DFT results

Within HSE06, MnCr2Ti (F-43m) is found to have a B_0 of 241 GPa.
Mo2NbSb (P42/mmc) was studied in PBEsol, where its B_0 equals 222 GPa.
Within PBEsol, Ir2SrBaGe6 (Amm2) is found to have a B_0 of 94 GPa.
Within PET-OMat-S+D3(BJ) (machine-learned potential), In3ZnSbTe4 (P1) is found to have a B_0 of 28 GPa.
CaMg2NSb (P4/mmm) was studied in PET-OMAD-S (machine-learned potential), where its B_0 equals 72 GPa.
Within SevenNet-0 (machine-learned potential), Zn3InO4 (I-42m) is found to have a B_0 of 112 GPa.
Within PBEsol, Zn5Rh3 (Cmmm) is found to have a B_0 of 174 GPa.
Y2Ru4Ge2AsP (Amm2) was studied in PET-OMAD-S (machine-learned potential), where its B_0 equals 145 GPa.
Within HSE06, Sc3S2 (R-3m) is found to have a B_0 of 91 GPa.
Within PET-OMat-S (machine-learned potential), ZnHg3CdS5 (R3m) is found to have a B_0 of 53 GPa.
Ga4In2PAs5 (Pmm2) was studied in PBEsol, where its B_0 equals 66 GPa.
Within LDA, Pt4S7Te (R3m) is found to have a B_0 of 58 GPa.
Within Stillinger-Weber (force field), Hg4S3Te (P3m1) is found to have a B_0 of 60 GPa.
V2Ca2O7 (C2/m) was studied in PBEsol, where its B_0 equals 78 GPa.
Within PBEsol, ZrSr6O8 (Fm-3m) is found to have a B_0 of 93 GPa.
Na6OTe2 (P-3m1) was studied in PET-OMat-S (machine-learned potential), where its B_0 equals 25 GPa.
Within MACE-MPA-0 (machine-learned potential), Ge3Si7 (I-4m2) is found to have a B_0 of 82 GPa.
AlGaInP3 (P3m1) was studied in MACE-MPA-0 (machine-learned potential), where its B_0 equals 81 GPa.
Within PBEsol, Ni9FeV2 (Immm) is found to have a B_0 of 234 GPa.
Zn2Hg2CdS5 (R3m) was studied in Stillinger-Weber (force field), where its B_0 equals 81 GPa.
Cu2ZnZrSe4 (I-42m) was studied in MACE-MPA-0 (machine-learned potential), where its B_0 equals 56 GPa.
MgRhRuTi (F-43m) was studied in PET-MAD-S 1.6 (machine-learned potential), where its B_0 equals 152 GPa.
WNbVC3 (I4mm) was studied in PET-MAD-S 1.6 (machine-learned potential), where its B_0 equals 270 GPa.
La2MgSiO6 (R-3) was studied in PET-OMat-S (machine-learned potential), where its B_0 equals 160 GPa.
Within PBEsol, GaPt2CdBa (I-4m2) (remark: doubtful: it relaxed to a cell whose proportions differ from the given one's by over 8%) is found to have a B_0 of 89 GPa.
Within PET-OMat-S (machine-learned potential), BaCoS2O8 (C2/m) (remark: doubtful: the cell is unstable against strain in DFT) is found to have a B_0 of 52 GPa.
Within PET-OMAD-S (machine-learned potential), Ca2Ir (Fm-3m) is found to have a B_0 of 52 GPa.
Within r²SCAN, Rb2KTeF (P4/mmm) is found to have a B_0 of 21 GPa.
Within LDA, Y2SiS (P4/mmm) is found to have a B_0 of 91 GPa.
Cu2AgAsSe4 (I-42m) was studied in MACE-MPA-0 (machine-learned potential), where its B_0 equals 50 GPa.
Within PBEsol, Sn2ZnPbSe4 (C2/m) is found to have a B_0 of 48 GPa.
Ge7Si3 (R3m) was studied in Tersoff (force field), where its B_0 equals 82 GPa.